{"formula": "La2Cd2SbPO2", "sg": "P4mm", "xc": "r²SCAN", "per-atom electron population of the occupied Sb(5s) states": 1.7, "centroid of the occupied Sb 5s PDOS (E_VBM = 0) [eV]": -9.17, "per-atom electron population of the occupied Sb(5p) states": 4.3, "centroid of the occupied Sb 5p PDOS (E_VBM = 0) [eV]": -2.24, "per-atom electron population of the occupied P(3p) states": 4.4, "centroid of the occupied P 3p PDOS (E_VBM = 0) [eV]": -2.66}
{"formula": "intermetallic Zr6CoPd", "sg": "I4/mmm, No. 139", "xc": "r²SCAN", "absolute value of the nuclear quadrupole coupling constant of palladium [MHz]": 21.0, "highest Pd NQR frequency [MHz]": 6.30}
{"formula": "Pb3GaCl7 (lead gallium chloride)", "sg": "C2/m, No. 12", "xc": "r2SCAN+rVV10", "E above hull [meV per atom]": 121, "E_coh per atom [eV atom⁻¹]": 3.21, "crystallographic density D_x [g cm⁻³]": 4.96, "DFT+SOC formation energy [eV atom⁻¹]": -1.162}
{"formula": "SrCa2WO6 (strontium calcium tungsten oxide)", "sg": "R-3, No. 148", "xc": "r²SCAN", "splitting of the top two valence bands [eV]": 0.02}